* gaseous MoI2⁺, cation of: molybdenum diiodide: ωB97M-V//ωB97X-D3(BJ) ground-state 2S + 1 value 4
* gaseous Si(NMe2)2(OMe)⁺, cation of: bis(dimethylamido)(methoxo)silicon: ωB97M-V//ωB97X-D3(BJ) ground-state 2S + 1 value 1
* gaseous RuF3(NH2)⁺, cation of: amidotrifluororuthenium: ωB97M-V//ωB97X-D3(BJ) ground-state 2S + 1 value 2
* gaseous OsBr4⁻, anion of: osmium tetrabromide: ωB97M-V//ωB97X-D3(BJ) ground-state 2S + 1 value 4
* gaseous MoO2(CH3C(O)CHC(CH2)O)(acac), acac: acetylacetonate: ωB97M-V//ωB97X-D3(BJ) 2S + 1 of the lowest-energy spin state 2
* gaseous FeBr⁻, anion of: iron monobromide: ωB97M-V//ωB97X-D3(BJ) ground-state 2S + 1 value 5
* gaseous Mo(NtBu)Cl2, name: (tert-butylimido)dichloromolybdenum: ωB97M-V//ωB97X-D3(BJ) ground-state 2S + 1 value 3
* gaseous MoCl(OH)⁻, anion of: chloro(hydroxo)molybdenum: ωB97M-V//ωB97X-D3(BJ) ground-state 2S + 1 value 6
* gaseous Ni(dmap)2, dmap: 1-dimethylamino-2-propoxo: ωB97M-V//PBE0-D3(BJ) (remark: a ground state's spin is unsure) spin multiplicity of the lowest-energy spin state 1
* gaseous Nb(NtBu)F2⁻, anion of: (tert-butylimido)difluoroniobium: ωB97M-V//ωB97X-D3(BJ) ground-state 2S + 1 value 1
* gaseous MoClBr4⁻, anion of: tetrabromochloromolybdenum: ωB97M-V//ωB97X-D3(BJ) ground-state 2S + 1 value 3
* gaseous Ni(SiH3)Cp: ωB97M-V//ωB97X-D3(BJ) 2S + 1 of the lowest-energy spin state 3